Mo3Ag (Cmmm)
functional: LDA (VWN)
mean density of states in a window of roughly ±0.4 eV centred on E<sub>F</sub>: 0.698 states/eV per atom

Ti8C4N3O (R-3m), neutral Ti vacancy (next to 3 C and 3 N), 32-atom cell
functional: DFT-PBEsol
mean density of states in a window of roughly ±0.4 eV centred on E<sub>F</sub>: 0.288 states/eV per atom

Ge<sub>4</sub>Hf<sub>4</sub>Ni (C2/m), Hf-site W (W<sub>Hf</sub>) (14-fold site), site fraction 1/12
functional: DFT-r2SCAN
mean density of states in a window of roughly ±0.4 eV centred on E<sub>F</sub>: 0.396 states/eV per atom

MoNb<sub>3</sub> (P4/mmm), neutral Nb vacancy (V<sub>Nb</sub>) (next to 4 Mo and 4 Nb), 32-atom supercell
functional: r2SCAN+rVV10
mean density of states in a window of roughly ±0.4 eV centred on E<sub>F</sub>: 1.012 states/eV per atom

Zr2Zn3In3 (Pmmm)
functional: DFT-HSE06
mean density of states in a window of roughly ±0.4 eV centred on E<sub>F</sub>: 0.241 states/eV per atom

SnPt4Se10 (P-3m1), S substituting for Se (site 5 of 5), 2.5% S
functional: OFR2
remark: doubtful: differences from other cells or methods may come from unequal k-meshes, smearings or other settings
mean density of states in a window of roughly ±0.4 eV centred on E<sub>F</sub>: 0.176 states/eV per atom

NbW4S10 (Cm), neutral S vacancy (site 6 of 10), 30-atom cell
functional: HSE06+D3(BJ)
mean density of states in a window of roughly ±0.4 eV centred on E<sub>F</sub>: 0.170 states/eV per atom

Al<sub>6</sub>Co (Fmmm)
functional: r2SCAN-L
mean density of states in a window of roughly ±0.4 eV centred on E<sub>F</sub>: 0.405 states/eV per atom

Ag<sub>12</sub>AuCu (Cmmm)
functional: DFT-r2SCAN
mean density of states in a window of roughly ±0.4 eV centred on E<sub>F</sub>: 0.253 states/eV per atom
enthalpy of mixing ΔH<sub>mix</sub> from the I4/mmm end members Ag<sub>6</sub>Cu and Ag<sub>6</sub>Au: -0.940 meV atom⁻¹

IrMoRhW (Pmmm), Rh-site Mn (Mn<sub>Rh</sub>), site fraction 1/8
functional: DFT-r2SCAN
mean density of states in a window of roughly ±0.4 eV centred on E<sub>F</sub>: 0.555 states/eV per atom
spin polarization P close to the Fermi level: -7.53 %
cell spin magnetic moment: 2.583 Bohr magnetons
max. atomic spin moment m<sub>s</sub>: 3.029 Bohr magnetons

MoTe<sub>8</sub>VW<sub>2</sub> (Imm2), neutral W vacancy (Vac<sub>W</sub>), 24-atom supercell
functional: r2SCAN+rVV10
mean density of states in a window of roughly ±0.4 eV centred on E<sub>F</sub>: 0.500 states/eV per atom
spin polarization P close to the Fermi level: -8.99 %
cell spin magnetic moment: 1.803 Bohr magnetons
max. atomic spin moment m<sub>s</sub>: 1.264 Bohr magnetons

Fe<sub>2</sub>Pt (Pnma), neutral Pt vacancy (V<sub>Pt</sub>), 24-atom supercell
functional: DFT-PBEsol
mean density of states in a window of roughly ±0.4 eV centred on E<sub>F</sub>: 1.042 states/eV per atom
spin polarization P close to the Fermi level: -39.17 %
cell spin magnetic moment: 46.04 Bohr magnetons
max. atomic spin moment m<sub>s</sub>: 2.794 Bohr magnetons

ScCo2NiC (P4/mmm), neutral C vacancy, 30-atom cell
functional: DFT-r2SCAN
mean density of states in a window of roughly ±0.4 eV centred on E<sub>F</sub>: 0.527 states/eV per atom

NTi<sub>2</sub>Zn MAX phase, N-site B (B<sub>N</sub>), site fraction 1/8
functional: DFT-HSE06
mean density of states in a window of roughly ±0.4 eV centred on E<sub>F</sub>: 0.368 states/eV per atom

As<sub>2</sub>Sc<sub>7</sub>Te<sub>2</sub> (Imm2)
functional: DFT-HSE06
remark: doubtful: the average over energy may be far from the value at the Fermi level itself, and can even change the other way
mean density of states in a window of roughly ±0.4 eV centred on E<sub>F</sub>: 0.537 states/eV per atom

Zr2TaSe5Te (P1), neutral Ta vacancy, 36-atom cell
functional: rVV10
mean density of states in a window of roughly ±0.4 eV centred on E<sub>F</sub>: 0.264 states/eV per atom

Hf2MnRh (P4/mmm), neutral Mn-on-Rh antisite, 32-atom cell
functional: DFT-r2SCAN
mean density of states in a window of roughly ±0.4 eV centred on E<sub>F</sub>: 0.567 states/eV per atom

BiO<sub>6</sub>Ru<sub>3</sub> (R3), neutral H interstitial (H<sub>i</sub>), 30-atom supercell
functional: DFT-HSE06
mean density of states in a window of roughly ±0.4 eV centred on E<sub>F</sub>: 0.395 states/eV per atom

Ga<sub>3</sub>NiRh<sub>2</sub> (P4/mmm)
functional: DFT-HSE06
mean density of states in a window of roughly ±0.4 eV centred on E<sub>F</sub>: 0.303 states/eV per atom

AuCu<sub>3</sub>Pd (Cm)
functional: DFT-PBEsol
mean density of states in a window of roughly ±0.4 eV centred on E<sub>F</sub>: 0.337 states/eV per atom
enthalpy of mixing ΔH<sub>mix</sub> from the I4/m end members PdCu<sub>4</sub> and PdAu<sub>4</sub>: -12.26 meV atom⁻¹

Mo<sub>8</sub>Ta<sub>3</sub> (C2/m), Ta-site W (W<sub>Ta</sub>) (site 2 of 2), site fraction 1/9
functional: r2SCAN+rVV10
mean density of states in a window of roughly ±0.4 eV centred on E<sub>F</sub>: 0.463 states/eV per atom

SSnTe (R3m), Sn-site Hf (Hf<sub>Sn</sub>) (3-fold site), site fraction 1/8
functional: AM05
mean density of states in a window of roughly ±0.4 eV centred on E<sub>F</sub>: 0.348 states/eV per atom

Bi<sub>2</sub>Ti (Fddd)
functional: r2SCAN+SOC
mean density of states in a window of roughly ±0.4 eV centred on E<sub>F</sub>: 0.566 states/eV per atom

S<sub>2</sub>Se<sub>6</sub>TaW<sub>3</sub> (P-6m2), neutral interstitial S (S<sub>i</sub>), 48-atom supercell
functional: rev-vdW-DF2
mean density of states in a window of roughly ±0.4 eV centred on E<sub>F</sub>: 0.188 states/eV per atom

InNi<sub>3</sub>Se<sub>2</sub>Sn (R-3m)
functional: r2SCAN+SOC
mean density of states in a window of roughly ±0.4 eV centred on E<sub>F</sub>: 0.485 states/eV per atom

MgScNi (P31m), Cu substituting for Ni (9-fold site), 1 in 9
functional: mBEEF
mean density of states in a window of roughly ±0.4 eV centred on E<sub>F</sub>: 0.810 states/eV per atom

Ti5Ru3CoCu3 (P4mm), neutral Ru vacancy (site 2 of 3), 48-atom cell
functional: DFT-PBEsol
mean density of states in a window of roughly ±0.4 eV centred on E<sub>F</sub>: 0.919 states/eV per atom
spin polarization P close to the Fermi level: -4.76 %
cell spin magnetic moment: 1.52 Bohr magnetons
max. atomic spin moment m<sub>s</sub>: 0.880 Bohr magnetons

Ir<sub>2</sub>Ni<sub>8</sub>Zn (C2/m), Ir-site Pt (Pt<sub>Ir</sub>), site fraction 1/6
functional: BEEF-vdW
mean density of states in a window of roughly ±0.4 eV centred on E<sub>F</sub>: 1.569 states/eV per atom

Pd<sub>6</sub>Se<sub>7</sub>Te (Cm)
functional: rVV10
mean density of states in a window of roughly ±0.4 eV centred on E<sub>F</sub>: 0.480 states/eV per atom
enthalpy of mixing ΔH<sub>mix</sub> from the R-3m end members Pd<sub>3</sub>Te<sub>4</sub> and Pd<sub>3</sub>Se<sub>4</sub>: 4.304 meV atom⁻¹

Zr3Sc3Sn2 (Fmmm)
functional: HSE12
mean density of states in a window of roughly ±0.4 eV centred on E<sub>F</sub>: 0.823 states/eV per atom

TaMoS2Te2 (P3m1), As substituting for S (site 2 of 4), 1 in 12
functional: DFT-PBEsol
mean density of states in a window of roughly ±0.4 eV centred on E<sub>F</sub>: 0.604 states/eV per atom
cell spin magnetic moment: 0.000 Bohr magnetons
max. atomic spin moment m<sub>s</sub>: 0.000 Bohr magnetons

Ag<sub>5</sub>Sr<sub>2</sub>Zn<sub>5</sub> (Pmmm)
functional: DFT-PBEsol
mean density of states in a window of roughly ±0.4 eV centred on E<sub>F</sub>: 0.435 states/eV per atom